DFT results

AlN(10-10), with one OH on each top Al and one H on each top N, reaction O-H* + AlMe3 → O-AlMe2* + CH4 (first ligand exchange), 0.93 nm² cell
functional: transition-state theory on r2SCAN+rVV10
remark: this method missed its lab check on barriers
lg(k/s⁻¹) for passage over the barrier from the adsorbed state at 100 °C: 4.8
lg(k/s⁻¹) for passage over the barrier from the adsorbed state at 200 °C: 6.5
lg(k/s⁻¹) for passage over the barrier from the adsorbed state at 300 °C: 7.6
lg(k/s⁻¹) for passage over the barrier from the adsorbed state at 400 °C: 8.4

α-cristobalite SiO$_{2}$(101) surface with 4.9 single silanol groups/nm², reaction O-WF3(OH)2* + H2O → O-WF2(OH)3* + HF (co-reactant's ligand exchange; following O-H* + WF6 → O-WF5* + HF and then O-WF5* + H2O → O-WF4(OH)* + HF and then O-WF4(OH)* + H2O → O-WF3(OH)2* + HF; the grafted W is bonded to one O of the surface), 1.63 nm² cell
functional: transition-state theory on rev-vdW-DF2//r2SCAN+rVV10
remark: r2SCAN+rVV10 missed its lab check on barriers; a higher saddle may lie on the way; the products lie above the transition state
lg(k/s⁻¹) for passage over the barrier from the adsorbed state at 300 °C: 3.3
lg(k/s⁻¹) for passage over the barrier from the adsorbed state at 400 °C: 4.5